{"compound": "adsorbate-free W (110) facet", "system": "Co atom (bonded to 7 C, and to W of the surface) of intact adsorbed CoCp(CO)2, surface coverage 0.88 nm⁻²", "method": "PBEsol ΔSCF on r2SCAN+rVV10 geometries", "remark": "its lab check passed, but had no case like this; its calibration, in a metal, may not carry over; at best metastable, as a reacted form is lower; less sure for a transition metal in a compound", "core-level Co 2p3/2 binding energy (from the Fermi level, calibrated to one measured line) [eV]": 779.30}
{"compound": "adsorbate-free Co (0001) facet", "system": "surface Co atom (bonded to 9 Co, and to C and O of the adsorbate; level with the adsorbate-free surface's top heavy atom; one of 3 alike) beside the adsorbed product of the step CCTBA → CO* + C11H10Co2O5* (CCTBA dissociates at its Co-C bond), surface coverage 1.19 nm⁻²", "method": "r2SCAN ΔSCF on r2SCAN+rVV10 geometries", "remark": "its lab check passed, but had no case like this; its calibration, in a metal, may not carry over; the product may have lower forms; about the mean of a spin-split line", "core-level Co 2p3/2 binding energy (from the Fermi level, calibrated to one measured line) [eV]": 778.31}
{"compound": "hydroxylated α-cristobalite SiO2(101) (single silanols, 4.9 OH/nm²)", "system": "Co atom (in a molecule with no bond to the surface; bonded to 5 C and Co; one of 2 alike) of intact adsorbed dicobalt hexacarbonyl tert-butylacetylene, surface coverage 0.61 nm⁻²", "method": "PBEsol ΔSCF on r2SCAN+rVV10 geometries", "remark": "its lab check passed, but had no case like this; its calibration, in a metal, may not carry over; less sure for a transition metal in a compound", "core-level Co 2p3/2 binding energy (from the vacuum level of the adsorbate-free surface, calibrated to one measured line) [eV]": 786.48}
{"compound": "bare AlN(10-10)", "system": "Co atom (in C12H10Co2O6; bonded to 5 C, and to Al of the surface) of reacted dicobalt hexacarbonyl tert-butylacetylene (rearranged), coverage 0.59 per nm²", "method": "r2SCAN ΔSCF on r2SCAN+rVV10 geometries", "remark": "its lab check passed, but had no case like this; its calibration, in a metal, may not carry over; other products may be lower; less sure, as electrons probably drifted into a level that the hole pulls down; less sure for a transition metal in a compound", "core-level Co 2p3/2 binding energy (from the vacuum level of the adsorbate-free surface, calibrated to one measured line) [eV]": 785.84}